DFT results

Compound; System; Theory; Remark; Gibbs energy of activation at 25 °C taken as the largest increase from the reactants or any preceding minimum [kJ mol⁻¹]; log10 of the pseudo-first-order Eyring rate constant per bond in s⁻¹ at 25 °C and 1 mol/L etchant
the aqueous oxidation of the Ge-Ge bond of GeH2(GeH3)-GeH3 (a cluster model of germanium) by peracetic acid; 3 further explicit waters, etchant at 1 mol/L, one-step oxidation; ωB97M-V/C-PCM//B3LYP-D4; "this method missed its lab check; B3LYP-D4 and ωB97M-V disagree, so the saddle may be misplaced; probably too high, as this functional overestimates saddles with a long O-O bond; ωB97M-V's barriers for Ge and SiGe are far above those from measured etch rates"; 168.7; -16.8